Computed values

formula  case  functional  remark  E_slab+ads − E_slab − E_ads,free [eV]
atomic O adsorbed on α-cristobalite SiO2(101) with 4.9 single silanols per nm²  0.61/nm² coverage  RPA+rSE@PBEsol//r2SCAN+rVV10  not checked against measurements; at best metastable, as a reacted form is lower in r2SCAN+rVV10; a bond of the surface opens  -1.10